Simulation summary

1. Ti2N2O (Cmc21), -4.5% uniaxial strain along [100]: PET-OMat-S (machine-learned potential) energy difference ΔE with respect to the unstrained lattice 9.978 meV per atom, axial stress under uniaxial loading (tensile positive) -3.916 GPa